Simulation summary

1. bare amorphous InGaZnO4, gain peak (mostly the antisymmetric C-H stretch of CH3 bonded to Al) in the infrared difference spectrum (after less before, reacting groups only, field normal to the surface, 20 cm-1 line width) of the step AlMe2* → AlMe* + Me* (earlier: AlMe3 monomer dissociates at its bond to Me), 1.2 nm² cell: r2SCAN+rVV10 (remark: such values missed their lab check in r2SCAN+rVV10; one small patch, and a learned potential made the glass; the product may have lower forms) band position (harmonic approximation) 3096 cm⁻¹
2. (101) surface of α-cristobalite SiO₂ with 4.9 Q³ silanols per nm², reaction O-Si(OEt)3* + O → O-Si(OEt)2(OCHMe)* + OH (hydrogen abstraction by a radical; following O-H* + Si(OEt)4 → O-Si(OEt)3* + EtOH; the grafted Si is bonded to one O of the surface), 1.63 nm² supercell: HSE06-D3(BJ)//r2SCAN+rVV10 calculated initial band gap Eg of the thin slab with its surface states 7.08 eV, pre-reaction HOMO level of the slab relative to E_vac -7.99 eV, energy of the slab's lowest unoccupied state relative to the vacuum level before reaction -0.90 eV, calculated gap between the highest occupied and lowest unoccupied levels of the reacted thin slab (surface states included, any gaseous product removed) 3.88 eV, vacuum-aligned highest occupied eigenvalue of the slab in the final state without any gas-phase product -5.04 eV, vacuum-aligned lowest empty level of the slab after reaction and purge of any gaseous product -1.16 eV